ZrSi2 (Cmcm, #63), oxygen trapped by the silicon vacancy, energetically most favorable Si site by RPBE on rescaled r2SCAN geometries (remark: not checked against measurements) -> log10 of the vacancies per host atom needed to trap half of the O (100 °C) -16.1, log10 of the vacancies per host atom needed to trap half of the O (400 °C) -9.1, log10 of the vacancies per host atom needed to trap half of the O (800 °C) -5.9
TiTaN2 (I41/amd), O trapped at a vacancy of N by r²SCAN (remark: not checked against measurements; the real crystal is probably full of vacancies, unlike this ideal one) -> log10 of the vacancies per host atom needed to trap half of the O (100 °C) -54.6, log10 of the vacancies per host atom needed to trap half of the O (400 °C) -30.6, log10 of the vacancies per host atom needed to trap half of the O (800 °C) -19.5
Ti3SiC2 (P6_3/mmc, #194), oxygen trapped by the titanium vacancy, energetically most favorable Ti site by RPBE on rescaled r2SCAN geometries (remark: not checked against measurements; the lowest interstitial has a host atom off its site, which may take a high barrier to reach; the lone vacancy reconstructs, with one Si atom moved from its own site to a site of Ti) -> log10 of the vacancies per host atom needed to trap half of the O (100 °C) -18.0, log10 of the vacancies per host atom needed to trap half of the O (400 °C) -9.9, log10 of the vacancies per host atom needed to trap half of the O (800 °C) -6.2